Simulation summary

With r2SCAN+rVV10, we obtain for C16H10AgF6N4O2Sb [#2] a calculated smallest direct band-gap energy E_g,dir of 2.91 eV and a calculated band gap in the presence of spin-orbit coupling of 2.86 eV. Calculations on RbNa2SnF8 [#10] with HSE06 yield a calculated smallest direct band-gap energy E_g,dir of 4.55 eV and a calculated band gap in the presence of spin-orbit coupling of 4.55 eV.